- CuAu-I ordered In0.5Ga0.5As, Zn incorporated on the Ga sublattice (ZnGa), In and Ga in alternate (001) planes (the real alloy is mostly random), charge -1, atom: As with 1 Ga at 2.44 Å, 1 Zn at 2.47 Å and 2 In at 2.60 Å, 2.5 Å from the defect: r²SCAN QTAIM atomic charge of As in the ground state -0.70 e, Δq_Bader(As) relative to the pristine bulk -0.01 e
- GaAs, interstitial As (As_i), net charge +1 e: r²SCAN q_Bader(As) for one atom 3.4 Å from the defect center -0.65 e, 2-atom average of the As net atomic charge (Bader) at 3.7 Å from the defect center -0.65 e, 2-atom average of the Ga net atomic charge (Bader) at 4.1 Å from the defect center 0.67 e, q_Bader(As) for one atom 4.2 Å from the defect center -0.64 e, 2-atom average of the Ga net atomic charge (Bader) at 4.2 Å from the defect center 0.65 e, q_Bader(Ga) for one atom 5.0 Å from the defect center 0.68 e